DFT results

Q: What does rev-vdW-DF2 give for adsorbed cyclo-C(CH2CH3)CH2CH2CH2CH2CH on the (10-11) surface of ruthenium?
A: The shortest interfacial H–Ru bond, adsorbate H to surface Ru is 1.87 angstrom, the shortest interfacial C–Ru bond, adsorbate C to surface Ru is 2.15 angstrom, the maximum C-C bond length within the adsorbate is 1.54 angstrom and the maximum C–H bond distance in the adsorbate is 1.17 angstrom.